## WCl5 adsorbed on Si(100)-(2×1), with one OH and one H on each dimer, and every OH on the same side of the row, coverage 0.85 per nm², intact
RPBE-D3//r2SCAN+rVV10 results
remark: not checked against measurements
ΔE_ads (negative means binding): -1.24 eV

## antipolar Pbca phase of Hf0.5Zr0.5O2 with 6.25% Si substitution on the cation sublattice, clamped to the polar phase's (001) plane at -2% biaxial strain, in its own lowest orientation, one quasi-random Hf15Zr15Si2O64 cell
LDA results
remark: not checked against measurements
shortest cell edge in the pseudocubic setting: 4.880 Å
intermediate pseudocubic lattice parameter: 5.051 Å
largest of the three pseudocubic cell lengths: 5.122 Å

## α-cristobalite SiO2(101) with a single-silanol density of 4.9 nm⁻², reaction O-AlCl2* + OH → O-AlCl(OH)* + Cl (ligand's substitution by a radical; following O-H* + AlCl3 → O-AlCl2* + HCl; the grafted Al is bonded to one O and one OH of the surface), 1.63 nm² cell
r2SCAN+rVV10 results
highest occupied orbital energy E_HOMO of the unreacted slab (vacuum level at zero): -8.35 eV
E_LUMO − E_vac of the slab before reaction: -1.95 eV
outward dipole change Δμ per cell (TS − initial surface): 0.38 e Å

## the aqueous conversion of [Al(C6H6O7)(H2O)3]⁺ (octahedral, singlet, ligand bound by 1 alcohol OH and 2 carboxyl O, protonated at carboxyl O and coordinated alcohol O) to [Al(C6H7O7)(OH)(H2O)4]⁺ (octahedral, singlet, ligand bound by 1 carboxyl O, protonated at alcohol O and carboxyl O ×2), balanced by liquid water; ligand, in any protonation state: citrate
ωB97M-V/SMD//B3LYP-D4 with no outer waters results
remark: not checked against measurements
ΔG⦵ at 25 °C: 42.7 kJ mol⁻¹

## Na + Ca system (two neutral atoms in free space), lowest electronic state found, classical scattering by the repulsive part of the potential, by centre-of-mass energy
scalar-relativistic Hartree-Fock results
remark: not checked against measurements
transport cross section at 100 eV: 3.03 Å²
transport cross section at 300 eV: 1.51 Å²
transport cross section at 1000 eV: 0.691 Å²
transport cross section at 3000 eV: 0.286 Å²

## a-Ga2O3, O atom (bonded to 4 Ga at 1.87 to 2.24 Å), defect-free, quenched sample 2
r2SCAN with semicore states results
remark: such values missed their lab check; a learned potential made the glass
¹⁷O QCC (C_Q): 2.89 MHz

## reaction Rh(cod)Cp(g) + 35/2 H2(g) → Rh(s) + 13 CH4(g), cod: 1,5-cyclooctadiene
RPBE//rev-vdW-DF2 results
remark: this method missed its lab check, putting depositions too far uphill
reaction energy from total electronic energies: -15.84 eV
reaction free energy at 200 °C with each gas at 1 bar: -11.15 eV
reaction free energy at 300 °C with each gas at 1 bar: -10.70 eV
reaction free energy at 400 °C with each gas at 1 bar: -10.18 eV

## SiC (carborundum) (F-43m), CTB on (111), a rotation twin, under 3% compressive strain along the plane's normal, counting the work against that constant stress
r²SCAN results
expansion normal to the fault plane: 0.006 Å
potential energy offset for electrons across the fault, cation-face side minus anion-face side: 0.175 eV

## GaP (gallium(III) phosphide), gallium–phosphorus divacancy (Va_Ga–Va_P), charge -3, spin 1/2, about Cs symmetry, nucleus: Ga with 4 P at 2.35 to 2.37 Å, 3.98 Å from the atom with the most spin
HSE results
remark: the isotropic part lacks core polarization
⁶⁹Ga isotropic hyperfine coupling: 126 MHz
anisotropic part (A∥ − a_iso)/2 of the ⁶⁹Ga hyperfine interaction: 5.56 MHz

## interstitial H in the SiO2/Si(111) interface region, 9.0 Å into the Si from interface 2, bonded to 2 Si at charge +1, bonded to 1 Si at charge -1
HSE results
remark: one site in one model; a metastable level; this method missed its lab check
trap energy E_T − E_V for the +1/0 transition, referenced to the Si valence band: 0.98 eV
distance of the (+1/0) trap level below E_C of Si: 0.15 eV
thermodynamic charge-state transition energy (+1/0) measured from the valence band top of amorphous SiO2: 4.62 eV
E_c − E(+1/0), amorphous SiO2: 2.85 eV
trap energy E_T − E_V for the 0/-1 transition, referenced to the Si valence band: 0.64 eV
distance of the (0/-1) trap level below E_C of Si: 0.49 eV

## near-interface Ga dangling bond backed by three N, Al2O3 on Al0.25Ga0.75N(0001), 0.9 Å into the Al0.25Ga0.75N from interface 1, the Ga face, (0001), of Al0.25Ga0.75N against Al2O3, total charge 0, reaction: Ga-H + HF → Ga-F + H2
RPBE + transition-state theory with a kT/h prefactor results
remark: one path at one site in one model; an end point may not be fully relaxed; the products have a lower arrangement; not checked against measurements
log10 of the backward rate constant in s⁻¹, including ZPE correction, at 125 °C: 3.0
log10 of the backward rate constant in s⁻¹, including ZPE correction, at 400 °C: 7.3

## Ti2Ni2In (P42/mnm), r2SCAN structure
LAK + Boltzmann transport with a constant mean free path results
remark: the same calculation in r2SCAN missed its lab check; so anisotropic that a polycrystal's value can lie far from the mean
ordinary low-field Hall coefficient R_H for B ∥ a at 295 K (negative for electrons): 4.37 ×10⁻¹⁰ m³/C
ordinary Hall resistivity per unit field ρ_H/B at 295 K for weak B along c (negative for electron-like conduction): 5.34 ×10⁻¹⁰ m³/C
direction-averaged initial slope dρ_H/dB of the ordinary Hall resistivity at 295 K (negative if electron-like): 4.69 ×10⁻¹⁰ m³/C